{"formula": "bare Cu(100)", "case": "ordered monolayer of the carboxylic acid C9H18O2 (R-COOH → RCOO* + ½ H2, R = octyl), 4.51 molecules per nm², 2 per cell", "xc": "optB88-vdW on rev-vdW-DF2 geometries", "remark": "not checked against measurements", "per-molecule reaction energy ΔEr (from the uncoated surface and gaseous reactant, ΔEr < 0 favorable) [eV]": -1.91}
{"formula": "Al2O3(0001) (α phase, clean surface)", "case": "ordered monolayer of the phosphonic acid C10H6F17O3P (R-PO(OH)2 → RPO3H* + H*, R = 1H,1H,2H,2H-perfluorodecyl, H* on a surface anion), 3.41 molecules/nm², 2 per cell", "xc": "optB88-vdW on rev-vdW-DF2 geometries", "remark": "not checked against measurements; protons moved, so the layer isn't quite the equation's product; includes a rearrangement of the surface", "per-molecule reaction energy ΔEr (from the uncoated surface and gaseous reactant, ΔEr < 0 favorable) [eV]": -4.76}
{"formula": "bare W(110)", "case": "ordered monolayer of the amine C8H19N (R-NH2 → RNH2*, R = octyl), 4.04 molecules per nm², 2 per cell", "xc": "rev-vdW-DF2", "remark": "not checked against measurements", "per-molecule reaction energy ΔEr (from the uncoated surface and gaseous reactant, ΔEr < 0 favorable) [eV]": -1.73, "SAM formation energy per area vs the unfunctionalized surface and gas-phase precursor (favorable when negative) [eV/nm²]": -7.0, "work function Φ of the uncoated substrate [eV]": 5.07}
{"formula": "bare TiN(100) surface", "case": "ordered monolayer of the phosphonic acid C10H6F17O3P (R-PO(OH)2 → RPO3* + H2, R = 1H,1H,2H,2H-perfluorodecyl), 2.8 molecules/nm², 1 per cell", "xc": "BEEF-vdW on rev-vdW-DF2 geometries", "remark": "not checked against measurements", "per-molecule reaction energy ΔEr (from the uncoated surface and gaseous reactant, ΔEr < 0 favorable) [eV]": -3.73, "work function Φ of the uncoated substrate [eV]": 3.15}